First-principles data

r²SCAN run on orthorhombic iridium monosilicide in Pnma, #62, substitutional Mg impurity at the Si site, chemical potentials bounded by the elemental phases or spontaneous vacancy formation, competing compounds not considered (remark: not checked against measurements) finished: heat of solution of bulk magnesium at the Ir-rich limit = 0.07 eV, heat of solution of bulk magnesium at the Si-rich limit = 1.53 eV
r²SCAN run on WN in Pm-3m, Sn on N's site (remark: not checked against measurements) finished: solution energy of Sn relative to bulk Sn and N2 = 6.15 eV
PBEsol on r2SCAN geometries run on isolated Ge atom dissolved in a-SiO2 (OH:Si = 1:6), net charge +1, Fermi energy at midgap, cell average over ground-state sites (remark: not checked against measurements; the glass is a bond-switching model) finished: dissolution energy relative to bulk Ge = 2.48 eV, solution energy relative to a free Ge atom = -1.67 eV
optB86b-vdW on r2SCAN geometries run on hexagonal niobium disilicide in P6_222, #180, substitutional Mo impurity at the Si site, chemical potentials bounded by the elemental phases or spontaneous vacancy formation, competing compounds not considered (remark: not checked against measurements) finished: heat of solution of bulk molybdenum at the Nb-rich limit = 1.59 eV, heat of solution of bulk molybdenum at the Si-rich limit = 2.38 eV
RPBE on r2SCAN geometries run on TiSi2 in Fddd, Cd on Ti's site, rich limits set by the pure elements or spontaneous vacancies, ignoring other compounds (remark: not checked against measurements) finished: heat of solution of bulk cadmium at the Ti-rich limit = 4.01 eV, heat of solution of bulk cadmium at the Si-rich limit = 2.47 eV
r2SCAN+rVV10 run on amorphous-phase HfAl2O5, one triplet O2 molecule, lowest-energy solute site in one amorphous cell, centred 1.35 Å from the nearest atom of the solute-free host, minimum solute–host separation r(O–Al) = 2.11 Å (remark: not checked against measurements; a learned potential made the glass; bonds of the glass change; the search can miss sites where the gas takes an electron or reacts) finished: solution energy (relative to the free gas, negative if bound) = 1.35 eV, solution-energy zero-point correction ΔE_ZPE = 0.06 eV
HSE06 on r2SCAN geometries run on Ti interstitial in hydrogenated amorphous silicon carbonitride (a-SiCN:H, 21 at.% H), net charge +4, Fermi energy at midgap, cell average over ground-state sites (remark: not checked against measurements; the glass is a bond-switching model; the guest binds to a flaw of the glass in some cells; the glass settled further in some cells) finished: solution energy relative to a free Ti atom = -1.16 eV
RPBE on rescaled r2SCAN geometries run on tetragonal niobium trialuminide in I4/mmm, #139, bound S–vacancy pair, with the vacancy on the Nb site,, relative to the defect-free crystal, S adjacent to 8 Al, H2S as S source and H2 as by-product, pure Nb as reservoir for the removed Nb (remark: not checked against measurements) finished: solution energy E_sol excluding zero-point energy = 2.44 eV, energy of solution corrected for zero-point vibrations using r2SCAN frequencies = 2.36 eV
optB86b-vdW on r2SCAN geometries run on hexagonal vanadium mononitride in P-6m2, #187, substitutional Zr impurity at the vanadium site, chemical potentials bounded by the elemental phases or spontaneous vacancy formation, competing compounds not considered (remark: not checked against measurements) finished: heat of solution of bulk zirconium at the V-rich limit = 1.21 eV, heat of solution of bulk zirconium at the N-rich limit = -1.52 eV
PBEsol on rescaled r2SCAN geometries run on tetragonal ruthenium oxide in P4_2/mnm, #136, bound N–vacancy pair, with the vacancy on the O site,, relative to the defect-free crystal, N adjacent to 3 Ru, NH3 as N source and H2 as by-product, pure O as reservoir for the removed O (remark: not checked against measurements; run without spin, though r2SCAN would give the crystal moments) finished: solution energy E_sol excluding zero-point energy = 3.46 eV, energy of solution corrected for zero-point vibrations using r2SCAN frequencies = 3.05 eV
optB86b-vdW on r2SCAN geometries run on TaN in P-6m2, Fe on Ta's site (remark: not checked against measurements) finished: solution energy of Fe relative to bulk Fe and bulk Ta = 2.73 eV
HSE06 on r2SCAN geometries run on amorphous InGaZnO4 with one added Au atom, net charge +3, Fermi energy at midgap, cell average over ground-state sites (remark: not checked against measurements; a learned potential made the glass) finished: solution energy relative to a free Au atom = -1.87 eV